formula  system  method  remark  migration barrier of the Si self-interstitial [eV]
Si self-diffusion in bulk diamond-cubic Si  q = 0  PBEsol  not checked against measurements  0.31